Computed values

Calculations on the reaction Mo(CO)6 → Mo(CO)5* + CO at a full inhibitor layer of acetic acid (bound by AcOH + NH2* → C2H3O2* + NH3; 4.3 per nm²), less one molecule per cell, on amorphous Si₃N₄ surface with 4.3 NH₂ nm⁻² and 4.3 NH nm⁻² (1.16 nm² cell) with r2SCAN+rVV10 (remark: one patch of a glass that a learned potential made; the slab has a lower form) yield a transition-state Bader charge of the reacting N atom of -1.93 e, a transition-state Bader charge of the reacting Mo atom of 1.43 e and a transition-state Bader charge of the reacting C atom of 1.11 e.